First-principles data

r²SCAN predicts that a-In2O3-GeO2-SnO2 (32.3 mol% SnO2 and 29 mol% In2O3, balance GeO2) (remark: a learned potential made the glass) has a static dielectric constant of 13.3.
r²SCAN gives a-La0.9Al0.1O1.5 (remark: a learned potential made the glass) a static dielectric constant of 25.3.
r²SCAN predicts that a-TiO2-Nb2O5-Y2O3 (22.8 mol% Nb2O5 and 3.8 mol% Y2O3, balance TiO2) (remark: a learned potential made the glass) has a static dielectric constant of 28.6.
r²SCAN predicts that amorphous Ge16As9Si7Se68 (remark: a learned potential made the glass) has a static dielectric constant of 7.58.
r²SCAN gives a-HfO2-Al2O3-TiO2-SrO (20.5 mol% TiO2, 13.6 mol% Al2O3 and 6.8 mol% SrO, balance HfO2) (remark: a learned potential made the glass) a static dielectric constant of 16.1.
r²SCAN predicts that a-SiO2-CaO-TiO2 (27 mol% CaO and 20 mol% TiO2, balance SiO2) (remark: a learned potential made the glass) has a static dielectric constant of 9.17.
r²SCAN gives amorphous Sn63Si27Zn10 oxide (remark: a learned potential made the glass) a static dielectric constant of 11.6.
r²SCAN gives amorphous ZrO2/P2O5-doped SiO2 (15.1 mol% ZrO2 and 8.1 mol% P2O5) (remark: a learned potential made the glass) a static dielectric constant of 5.19.
r²SCAN gives a-SiO2-Al2O3-MgO-TiO2 (16.3 mol% Al2O3, 15.1 mol% MgO and 10.5 mol% TiO2, balance SiO2) (remark: a learned potential made the glass) a static dielectric constant of 5.87.
r²SCAN predicts that amorphous Al50Si26Nb24 oxide (remark: a learned potential made the glass) has a static dielectric constant of 8.65.
r²SCAN predicts that amorphous Hf33La28Nb22Sr17 oxide (remark: a learned potential made the glass) has a static dielectric constant of 20.0.
r²SCAN gives amorphous Al40Nb28Hf25Sc7 oxide (remark: a learned potential made the glass) a static dielectric constant of 13.4.